Computed values

m-HfO2, [001]–[010] shear strain: +1.12% / GGA-PBEsol / static permittivity: 18.2; vs measured: unstrained HfO2 (monoclinic, P21/c): static permittivity = 17
NaAu3TiTe4 [P-43m, #215] / AM05+SOC / computed smallest direct gap: 1.037 eV
ordered Sn0.25Si0.75O2 [Pmmm, #47] / PET-OMat-S (machine-learned potential) / shear modulus (Hill average): 142.3 GPa / Young's modulus (Hill average): 354.6 GPa / Poisson's ratio (Hill average): 0.246 / longitudinal speed of sound in a polycrystal: 9.216 km/s / transverse speed of sound in a polycrystal: 5.349 km/s / elastic Debye temperature: 843.1 K
Ti2NiGa [P4/mmm, #123] / r²SCAN / resistivity times mean free path, ρλ (in the basal plane): 9.623 10⁻¹⁶ Ω m²
ordered Mg0.75Cd0.25Te [P-43m, #215], -0.5% strain applied along the [111] axis / r²SCAN / lattice constant a: 6.479 Å / density: 4.247 g/cm³ / mean distance to the nearest neighbour: 2.797 Å / shortest distance from Mg to its first shell of neighbours: 2.791 Å / longest distance from Mg to its first shell of neighbours: 2.795 Å / mean transverse strain: 0.141 %
Hf2Zr2CN3 [P4/mmm], on the lattice of Hf2Nb2CN3 / LDA / density of states within about 0.2 eV of the Fermi level: 0.259 states/eV per atom
In3N2P [I-4m2, #119] / GGA-PBEsol / volume: 18.4 Å³/atom
ordered PbS0.2Te0.8 [R3m, #160] / GW (G₀W₀@r2SCAN) / computed band gap: 1.08 eV
C49 ZrSi2, +3% strain applied along the [100] axis / HSE06 (remark: without LO-TO splitting) / top optical phonon: 441 cm-1
TaWMo2P4 [Amm2] / GGA-PBEsol / energy of formation: -0.77 eV/atom
AuZnGe [F-43m, #216] / GGA-PBEsol / elastic Debye temperature: 154.2 K
KScS2 [R-3m] / HSE06 / computed smallest direct gap: 3.727 eV
BeIn2SiN4 [I-42m, #121] / PET-OMAD-S (machine-learned potential) (remark: without LO-TO splitting) / top optical phonon: 729 cm-1
Ge2Si [I41/amd, #141] / r²SCAN / lattice constant a: 3.954 Å / lattice constant c: 16.71 Å / density: 4.407 g/cm³ / mean distance to the nearest neighbour: 2.404 Å / shortest distance from Si to its first shell of neighbours: 2.404 Å / longest distance from Si to its first shell of neighbours: 2.404 Å
Sc2HfC2 [Immm, #71] / r²SCAN / energy of formation: -0.76 eV/atom
MnZn12 [Im-3, #204] / HSE06 / density of states within about 0.4 eV of the Fermi level: 0.302 states/eV per atom / spin polarisation near the Fermi level: -4.69 % / largest spin moment on one atom: 4.179 μB
CoAu3 [P4/mmm, #123] / LDA (remark: not the ground state) / net moment: 0.40 μB/atom
ordered Ta0.5Nb2.5Si2 [P4/m, #83] / optB88-vdW / density of states within about 0.4 eV of the Fermi level: 0.577 states/eV per atom / energy of mixing from Nb3Si2 and Ta3Si2 in the P4/mbm structure: -11.84 meV/atom
GeTiO4 [Pmma, #51], constrained to the HfTiO4 lattice / SCAN0 / computed band gap: 4.57 eV
WTiMo2Te8 [Pmm2, #25] / r2SCAN+rVV10 / lattice constant a: 3.574 Å / lattice constant b: 14.04 Å / lattice constant c: 6.233 Å / density: 7.671 g/cm³ / mean distance to the nearest neighbour: 2.729 Å
α-Sn [Fd-3m, #227], under 2 GPa pressure / MS-B86bl / density of states within about 0.2 eV of the Fermi level: 0.049 states/eV per atom
BeZnGe2As4 [I-4], +0.5% uniaxial strain along [110] / MN12-SX / computed smallest direct gap: 1.204 eV
BeSnPAs [I212121] / r²SCAN / energy of formation: -0.27 eV/atom
ordered TaSe0.75S1.25 [P3m1, #156], constrained to the Pd4Se3S5 lattice / r2SCAN+D3(BJ) (remark: doubtful: a control may not isolate what it is meant to, or may not be quite as described) / lowest optical phonon at the zone centre (negative if imaginary): -104.4 cm⁻¹